DFT results

formula & space group & case & functional & remark & result \\
\hline
theta-TaN & P-6m2 & C on N's site next to a vacancy of N, in the lowest form on its migration path & DFT (r2SCAN) & a rival form or path lies close; not checked against measurements & relaxation volume 1.1 Å³ \\
the aqueous cleavage of the Si-O bond of SiF3-OSi(OH)F2 (a cluster model of SiO2) by water (helped by H3PO4) & - & 3 further explicit waters, etchant at 1 mol/L, associative path & ωB97M-V/SMD//B3LYP-D4 & this method missed its lab check; no saddle was found, so a constrained structure stands in for it & electronic energy of the first transition state relative to the separated reactants (Si-O forms) -37.3 kJ/mol \\
Ga(C$_2$H$_5$)$_3$ + CH$_3$C(O)OH → Ga(CH$_3$C(O)O)(C$_2$H$_5$)$_2$ + C$_2$H$_6$ (protonolysis, gas phase) & - & - & ωB97X-D3(BJ) & - & Ga-O distance (new bond in the first product) 2.04 Å; Ga-O Mayer bond order (new bond in the first product) 1.02; Hirshfeld charge on the Ga in the first product 0.52 e; H-C distance (new bond in the second product) 1.10 Å; H-C Mayer bond order (new bond in the second product) 0.98 \\
amorphous In-Ga-Zn-O (In:Ga:Zn = 2:1:3) & - & O atom (neighbours Ga at 1.86 Å (which has 4 O), Zn at 1.98 Å (4 O), Zn at 2.06 Å (4 O), In at 2.25 Å (6 O)), sample 6, generated by quenching, no defect introduced, smeared by 1 eV, energy axis anchored to the peak position measured for ZnO & r²SCAN with half a core hole & such values missed their lab check; a learned potential made the glass & onset of the O K-edge absorption (where the cross-section reaches 0.25 Mb) 532.52 eV; centroid of the O K-edge absorption (over 528 to 548 eV) 538.74 eV; peak energy of the O K-edge absorption (1st of 2 peaks) 535.4 eV; peak energy of the O K-edge absorption (2nd of 2 peaks) 538.3 eV \\
reaction Ru(CH2CHCHCH2)(PhEt)* → Ru(PhEt)* + CH2CHCHCH2* on Ru(10-15) precovered with 5.9 O per nm² & - & 1.69 nm² cell, PhEt: ethylbenzene & r²SCAN+rVV10//rev-vdW-DF2 & the same calculation in rev-vdW-DF2 missed its lab check on clean surfaces' barriers; the layer rearranges into a higher form than its reference, and a lower one may exist; the search may have missed a lower arrangement of the layer; the top lies below the separated reactants or products & activation barrier from the adsorbed reactant -0.04 eV; energy of the transition state relative to the gas-phase reactant -3.35 eV \\
Zn$_2$SnO$_4$ (P$_{4122}$) with 25% of the Sn sites occupied by W (3.1×10²¹ cm⁻³) & - & without spin-orbit coupling, periodic arrangement of neutral dopant atoms, undoped bulk r2SCAN cell dimensions & LAK on r²SCAN geometries & not checked against measurements; dopant states pin the Fermi level, so the carrier count is an estimate & shift of the valence band edge on doping (aligned at the host's cores) -0.028 eV; spectral weight kept by the valence band edge 96 %; share of the valence band edge on W 0.4 %; spin splitting of the valence band edge (minority minus majority) 0.026 eV; shift of the conduction band edge on doping (aligned at the host's cores) 0.275 eV; spectral weight kept by the conduction band edge 62 % \\
reaction TiCp2* → Ti(Cp)* + (Cp)* on Si-terminated TiSi(210) (axes b < c < a) & - & - & r²SCAN+rVV10//rev-vdW-DF2 & this method puts whole depositions too far uphill; the surface itself rearranges & reaction energy (each species adsorbed separately) -0.20 eV \\
N on Si's site near the interface of SiO2 on the polar faces of 4H-SiC & - & 0.6 Å into the 4H-SiC from interface 2, the C face, (000-1), of 4H-SiC against SiO2, at a site bonded to 4 C & DFT (r2SCAN) & one site in one model; includes a wider rearrangement of the stack; its depth differs with its charge; the same calculation in HSE06 missed its lab check & effective correlation energy U (charge +2) 0.62 eV; effective correlation energy U (charge +1) 2.62 eV \\